{"formula": "amorphous In-Ga-Zn-O (In:Ga:Zn = 3:1:1)", "case": "O atom (bonded to 2 In and 2 Zn; 2.97 Å from the defect) at an O vacancy with one H 2.2 Å away (charge -1; as H on metal; the missing O was bonded to 2 In and 1 Zn; the metals nearest to the vacant site are In at 1.6 Å, Zn at 1.7 Å, In at 2.4 Å, Ga at 3.3 Å and In at 3.5 Å)", "xc": "DFT (r2SCAN)", "remark": "not checked against measurements; a learned potential made the glass; it may ionize in a larger cell; metals trap two of the electrons, and in HSE06 such forms are almost never as stable as charge +1; without the cell's charged background, about 0.2 eV higher per unit of positive charge; with the core hole its sign may differ", "initial-state contribution to the O 1s binding energy shift from the average over O atoms in the defect-free film [eV]": 0.04, "initial-state contribution to the O 1s binding energy shift, referenced to the same atom with no defect present [eV]": 0.03}
{"formula": "bare cubic TaN(100), distorted", "case": "O atom (bonded to C and Si, and to Ta of the surface; O-C 1.43 Å, O-Si 1.84 Å, O-surface Ta 2.21 Å; one of 2 alike) of intact adsorbed Si(OEt)4, coverage 0.65 per nm²", "xc": "PBEsol ΔSCF on r²SCAN+rVV10 geometries", "remark": "not checked against measurements; the thin slab distorts; the surface is metastable, as it has a lower form; the slab is probably too thin, so it may be 0.4 eV off; the hole is probably overscreened in this small cell", "core-level O 1s binding-energy shift (relative to O bonded to C and Si in gaseous Si(OEt)4, after adding the adsorbate-free surface's work function) [eV]": -1.19}
{"formula": "vapor-phase ligand metathesis of Ir(CH3)F5 with Al(CH3)3 giving Ir(CH3)2F4 and Al(CH3)2F", "xc": "ωB97M-V//ωB97X-D3(BJ)", "remark": "not checked against measurements; strong spin-orbit coupling is left out", "ΔH_rxn at 298 K [kJ mol⁻¹]": -302.1, "ΔG_rxn (100 °C, 1 bar) [kJ mol⁻¹]": -301.8, "ΔG_rxn (200 °C, 1 bar) [kJ mol⁻¹]": -302.3, "ΔG_rxn (300 °C, 1 bar) [kJ mol⁻¹]": -302.9, "ΔG_rxn (400 °C, 1 bar) [kJ mol⁻¹]": -303.6}
{"formula": "RuH(PF3) adsorbed on Al/Ru-terminated RuAl(110)", "xc": "r²SCAN+rVV10//rev-vdW-DF2", "remark": "the same calculation in rev-vdW-DF2 missed its lab check; a ligand is bound by another atom than usual; the slab's lower magnetic state isn't used", "E_form using solid Ru and HF, PH3 and H2 gases as references [eV]": -2.76}
{"formula": "1.56 at.% Mn-substituted Ge (Fd-3m, impurity density 6.8×10²⁰ cm⁻³)", "case": "neutral dopants in a periodic supercell, undoped r2SCAN lattice parameters, without SOC, CBM taken at L", "xc": "LAK on r²SCAN geometries", "remark": "not checked against measurements; its carriers are neither clearly free nor bound; the valence band edge is ill-defined", "band center of the lowest minority-spin Mn d-derived CB state above the valence-band maximum [eV]": 1.54, "Ed,min − EV for the lowest minority-spin Mn d level in the conduction band [eV]": 1.06, "minority-spin lowest Mn d band top in the conduction band, referenced to the valence band maximum [eV]": 2.27, "occupancy of the lowest Mn d level in the conduction band, minority spin [%]": 0.0, "share on Mn of the lowest minority-spin Mn d level in the conduction band [%]": 44}
{"formula": "3C-SiC", "case": "point defect Zn_Si, 3C polytype, charge -1, spin 1/2, about C3v symmetry, nucleus: C with 4 Si at 1.87 to 1.90 Å, 6.35 Å from the atom with the most spin, mean of 3 alike", "xc": "r²SCAN on HSE06 geometries", "remark": "in a test radical the isotropic part was over 25% off the all-electron value", "A_iso(¹³C) [MHz]": 4.87, "dipolar part of the ¹³C hyperfine interaction, (A∥ − A_iso)/2 [MHz]": 1.46}
{"formula": "BN", "sg": "F-43m", "case": "N on B's site, net spin 0 μB at charge 0 and 1 μB at charge -1", "xc": "DFT (r2SCAN)", "remark": "a lower electronic state was found; other motions may carry the capture; from an extrapolated curve; such barriers missed their lab check, and real ones can be far lower", "Marcus barrier height for hole trapping at the defect with charge -1 [eV]": 0.52}
{"formula": "hydroxylated bixbyite In2O3(111) with 3.4×10¹⁴ cm⁻² bridging OH groups", "case": "reaction OH* + AcOH → OAc* + H2O (surface group's replacement), surface cell area 1.78 nm²", "xc": "ωB97M-V//r²SCAN+rVV10", "remark": "not checked against measurements; a more strongly bound state lies off this path", "E_ads before reaction (negative = bound) [eV]": -0.74}
{"formula": "product complex for the gas-phase abstraction reaction MoCl5 + GeH3 → MoCl4 + GeH3Cl", "case": "triplet multiplicity", "xc": "ωB97X-D3(BJ)", "relative entropy at 298 K and 1 bar (vs. separated reactants) [J/(mol K)]": -143.1, "Hirshfeld fragment charge (first reactant) [e]": -0.24, "total spin population on the atoms of the first reactant": 1.99}
{"formula": "B1 MgO", "case": "Sc_Mg–Sc_Mg, charge 0, spin 1, about D2h symmetry, nucleus: Sc with 6 O at 2.17 to 2.25 Å, part of the defect and with the most spin, mean of 2 alike", "xc": "DD-PBE0 on HSE06 geometries", "N↑ − N↓ in the atom's Voronoi cell [electrons]": 0.749}
{"formula": "aminated monoclinic HfO2(001) (bridging NH2: 3.8 nm⁻², bridging OH: 3.8 nm⁻²)", "case": "surface O atom (bonded to 2 Hf, and to Mo of the adsorbate; 0.1 Å below the adsorbate-free surface's top heavy atom) beside intact adsorbed MoF6, surface coverage 0.95 nm⁻²", "xc": "PBEsol ΔSCF on r²SCAN+rVV10 geometries", "remark": "its lab check passed, but had no case like this; the surface is metastable, as it has a lower form; at best metastable, as a reacted form is lower; less sure, as electrons probably drifted into a level that the hole pulls down", "O 1s core ionization energy (relative to the vacuum level of the surface with no adsorbate, calibrated using one experimental peak) [eV]": 536.03, "O 1s chemical shift referenced to the substrate's own O 1s line [eV]": 1.21}
{"formula": "cubic Y2O3", "sg": "Ia-3", "case": "Fe on Y's site, in its lowest form at each charge", "xc": "DD-r²SCAN", "remark": "the supercell may bias an open shell's anisotropy; not checked against measurements", "minimum dE_f/dε over defect orientations for biaxial tensile strain in the (001) plane, q = +1, EF at the VBM [meV/%]": 110, "biaxial strain coefficient of the defect formation energy ((001) plane, tensile positive), highest value over all orientations, charge state +1, Fermi energy at the valence-band edge [meV/%]": 168, "strain sensitivity of the defect formation energy under [110] uniaxial tensile stress, signed minimum over orientations (q = +1, Fermi level at VBM) [meV/%]": 23, "max. dE_f/dε over orientations (uniaxial stress ∥ [110], tensile ε > 0, q = +1, EF = E_VBM) [meV/%]": 113}
{"formula": "near-interfacial oxygen vacancy in the GeO2/Ge(001) system", "case": "2.1 Å into the amorphous GeO2 from interface 1, total charge 0, reaction: Ge-Ge + HF → Ge-F + H-Ge", "xc": "r²SCAN+rVV10", "remark": "one path at one site in one model; the reactants have a lower arrangement; not checked against measurements", "activation barrier in the forward direction [eV]": 2.00, "energy of reaction (final minus initial state) [eV]": 0.41}
{"formula": "amorphous In-Ga oxide (In:Ga = 2:1)", "case": "O atom (bonded to 4 In; 2.91 Å from the defect) at interstitial H (charge +1; as a hydroxyl; nearest metals Ga at 2.3 Å, In at 2.4 Å, Ga at 2.6 Å, In at 3.0 Å and In at 3.4 Å)", "xc": "HSE06 on r²SCAN geometries", "remark": "such values missed their lab check; a learned potential made the glass", "C_Q (e²qQ/h) of ¹⁷O [MHz]": -1.85}
{"formula": "amorphous oxide of In and Ga in the atomic ratio 1:2", "case": "O atom (bonded to 2 In and 2 Ga; 3.83 Å from the defect) at an O vacancy (charge 0; the missing O was bonded to 3 In and 1 Ga; nearest metals Ga at 1.8 Å, In at 2.0 Å, In at 2.0 Å, In at 2.8 Å and In at 3.6 Å)", "xc": "HSE06 on r²SCAN geometries", "remark": "such values missed their lab check; a learned potential made the glass", "C_Q (e²qQ/h) of ¹⁷O [MHz]": 3.84}
{"formula": "monoclinic (P21/c) HfO2 with Tm on 6.25% of the cation sites and compensating vacancies on 1.56% of the O sites", "case": "stress-free, one quasi-random Hf30Tm2O63 cell", "xc": "hybrid DFT (HSE06)", "remark": "not checked against measurements", "average high-frequency dielectric constant ε∞": 4.21}
{"formula": "bare Si(111), with adatoms and rest atoms (2×2)", "case": "surface Si atom (bonded to 4 Si, and to O of the adsorbate; level with the adsorbate-free surface's top heavy atom) beside intact adsorbed MeOH, coverage 0.65 per nm²", "xc": "r²SCAN+rVV10", "remark": "the real surface's full reconstruction is left out", "smallest bonded Si–Si distance [angstrom]": 2.43, "longest Si–Si bond length [angstrom]": 2.46, "substrate–adsorbate bond distance d(Si–O) [angstrom]": 2.01}
{"formula": "diamond-cubic Ge", "case": "point defect Ru_Ge, at the measured lattice, charge -1, spin 1/2, about C3v symmetry, nucleus: Ge with 4 Ge at 2.44 to 2.45 Å, 10.16 Å from the atom with the most spin, mean of 3 alike", "xc": "PBEsol on HSE06 geometries", "remark": "sensitive to the k-mesh", "N↑ − N↓ in the atom's Voronoi cell [electrons]": 0.008}
{"formula": "amorphous SiO2 with a surface OH density of 4.1 nm⁻²", "case": "reaction O-H* + SiH3Cl → O-SiH3* + HCl (first ligand exchange), 1.45 nm² surface cell", "xc": "HSE06-D3(BJ)//r²SCAN+rVV10 with a CCSD(T) cluster correction", "remark": "not checked against measurements; one patch of a glass that a learned potential made", "adsorption energy E_ads of the reactant (negative = exothermic) [eV]": -0.63, "energy of reaction ΔEr (reactants and products both separated) [eV]": -0.23, "reaction energy ΔEr before product desorption, referenced to the separated reactants [eV]": -0.63, "gaseous product desorption energy [eV]": 0.40}
{"formula": "initially bare ZrN(100) after replacing 2.4 N per nm² with O", "case": "surface unit cell of 0.84 nm²", "xc": "r²SCAN+rVV10", "WF [eV]": 2.46, "Δφ vs. the unmodified surface [eV]": 0.17}
{"formula": "reaction TiF4* + Si* → TiF3* + SiF* on Si/Ti-terminated C54-TiSi2(131) (axes a < b < c)", "xc": "optB88-vdW//rev-vdW-DF2", "remark": "the same calculation in rev-vdW-DF2 missed its lab check", "E_act vs. separately adsorbed reactants [eV]": 0.97}
{"formula": "amorphous Ga-Zn oxide (Ga:Zn = 5:1)", "case": "O atom (bonded to 3 Ga; to 4 Ga without the defect; 3.05 Å from the defect) at an O vacancy (charge +2; the missing O was bonded to 3 Ga; nearest metals Ga at 1.6 Å, Ga at 2.2 Å, Ga at 2.6 Å, Ga at 3.3 Å and Ga at 3.4 Å)", "xc": "DFT (r2SCAN)", "remark": "not checked against measurements; a learned potential made the glass; includes a lasting rearrangement of the glass; without the cell's charged background, about 0.2 eV higher per unit of positive charge; with the core hole its sign may differ", "initial-state contribution to the O 1s binding energy shift from the average over O atoms in the defect-free film [eV]": 0.63, "initial-state contribution to the O 1s binding energy shift, referenced to the same atom with no defect present [eV]": -0.29}
{"formula": "reaction Ru(cyclo[CH2CHCHCHCHCH])(PhEt)* → Ru(PhEt)* + cyclo[CH2CHCHCHCHCH]* on Ru(10-15)", "case": "PhEt: ethylbenzene", "xc": "rev-vdW-DF2", "remark": "this method missed its lab check; an adsorbate's ring lies on the surface, and has nearly left its metal", "reaction barrier measured from the adsorbed reactant [eV]": 0.26}
{"formula": "a Si vacancy near the interface of SiO2 on 4H-SiC(1-100)", "case": "5.5 Å into the 4H-SiC from interface 1, at a site bonded to 4 C", "xc": "hybrid DFT (HSE06)", "remark": "one site in one model; this method missed its lab check", "vertical -2 → -3 trap level referenced to the VBM of 4H-SiC [eV]": 3.27, "Franck-Condon relaxation energy in charge state -3 after the vertical transition from -2 [eV]": 0.35, "vertical -3 → -2 trap level referenced to the VBM of 4H-SiC [eV]": 2.55, "Franck-Condon relaxation energy in charge state -2 after the vertical transition from -3 [eV]": 0.37, "mass-weighted distortion ΔQ (-2/-3) [amu^½ Å]": 0.9}